amorphous gallium zinc oxide with an atomic Ga:Zn ratio of 1:2, O atom (bonded to 2 Ga and 2 Zn; 3.10 Å from the defect) at interstitial H (charge -1; as H on metal; nearest metals Zn at 1.6 Å, Zn at 2.0 Å, Zn at 2.4 Å, Ga at 2.5 Å and Ga at 2.9 Å) / r2SCAN (remark: such values missed their lab check; a learned potential made the glass; usually not the lowest form at this charge; includes a lasting rearrangement of the glass) / NQCC C_Q for ¹⁷O -3.09 MHz / EFG asymmetry parameter η 0.86
monoclinic HfO2 (P21/c), C on O's site next to a vacancy of O, on the O site with 4 Hf neighbours at a mean 2.20 Å and the O site with 3 Hf neighbours at a mean 2.08 Å, net spin 0 μB at charge 0 and 1 μB at charge -1 / HSE06 (remark: the host also self-traps holes; such values missed their lab check) / FWHM at 0 K of the luminescence from hole capture by a centre of charge -1 0.49 eV
oxygen vacancy with incorporated nitrogen near the interface between amorphous HfO2 and the amorphous In2O3 beneath it, 2.0 Å from interface 1 on the amorphous HfO2 side / HISS (remark: one site in one model; not checked against measurements) / binding energy of N relative to a free N atom (positive if bound), charge state 0 before and after binding 4.48 eV
IGZO (ZnInGaO4) (R3m), Mg-on-Zn substitution, ordered cell, neutral defect density 1e20 cm⁻³ / r2SCAN + T-matrix and Boltzmann transport (remark: this method missed its lab check; the real, disordered material conducts heat much less well) / average rate of phonon scattering by defects at 1 THz 0.050 ns⁻¹ / average rate of phonon scattering by defects at 1.5 THz 0.33 ns⁻¹
cubic dysprosium(III) oxide, Ni-on-Dy substitution, Wyckoff 8a site, 6-fold coordinated by O, mean neighbour distance 2.28 Å / DD-RSH-CAM (remark: this charge state isn't settled) / shortest Ni–O bond length, q = +3 1.97 Å / Ni displacement from the ideal lattice site, charge state +3 0.38 Å / shortest Ni–O bond length, q = +2 2.06 Å / Ni displacement from the ideal lattice site, charge state +2 0.18 Å
Ru substituting for Cu at the coincidence interface of Al-terminated θ-CuAl2(001) with O-terminated α-quartz SiO2(0001), most stable site, one solute atom per 1.08 nm², matched at 3:5 surface cells, rotated by 15°, SiO2 strained by 3.5% and -0.4% / r2SCAN (remark: an idealized interface, with no sites tried inside the SiO2; the partner has distorted) / minimum Ru-Al distance from the solute 2.44 Å / minimum Ru-Cu distance from the solute 2.70 Å / Bader charge of the ruthenium solute -3.91 e / V_Vor(Ru solute) 14.4 Å^3
superlattice of alternating (110) layers of perovskite CaTiO3 and CaHfO3, 1/1 stacking of cation planes, stress-free, space group P21/c, pseudocubic axes a ≤ b, single domain, 0 K, fixed strain / LDA (remark: the same calculation in r2SCAN+rVV10 missed its lab check; r2SCAN+rVV10 overestimates undoped CaTiO3's permittivity) / out-of-plane ε_r between E = ±1 MV/cm 32.7 / induced polarization perpendicular to the layers at E = 1 MV/cm 2.81 μC/cm² / stored energy density ∫E dP from 0 to 1 MV/cm normal to the layers 1.40 J/cm³
hexagonal lanthanum(III) oxide, Sb-on-La substitution, charge +1, spin 1/2, about C3v symmetry, nucleus: O with 4 La at 2.35 to 2.48 Å, 3.99 Å from the atom with the most spin / r2SCAN on HSE06 geometries (remark: this charge is never the stable one; in a test radical the isotropic part was over 25% off the all-electron value) / isotropic ¹⁷O HFCC -2.16 MHz / anisotropic ¹⁷O hyperfine coupling constant b (A∥ = a + 2b) -1.39 MHz